Calculations on HgZn3Te4 [P3m1] with DFT (PBEsol) yield a mean atomic volume of 29.5 Å3/atom.
With SCAN, we obtain for rhombohedral HfTa4C2N3 [R3m, no. 160] (under 8 GPa) a density of states N(E) averaged over approximately E_F ± 0.2 eV of 0.271 states/eV per atom.
With revPBE, we obtain for trigonal Ga3PAsSb [P3m1, no. 156] a calculated bandgap energy of 0.00 eV.
Calculations on orthorhombic ordered W0.5Mo0.5Si2 [Cmme, no. 67] (-1% equibiaxial strain in (010)) with WC yield a calculated bandgap energy of 0.00 eV.